Simulation summary

With PBEsol on HSE06 geometries, we obtain for P_O in rock-salt magnesia (charge +2, spin 1/2, about C2 symmetry, nucleus: Mg with 5 O at 1.93 to 2.18 Å and 1 P at 2.41 Å, 2.41 Å from the atom with the most spin, mean of 2 alike) (remark: this charge is never the stable one) a ²⁵Mg quadrupolar coupling constant C_Q of -4.51 MHz and a spin-up minus spin-down electron count in the atom's Voronoi cell of 0.062 electrons.